## CoPdPtNi2 (space group Pm), 1 + 1 superlattice
DFT (PBEsol) results
average distance between Pt and its 12 nearest neighbours: 2.618 angstrom
average distance between Pd and its 12 nearest neighbours: 2.623 angstrom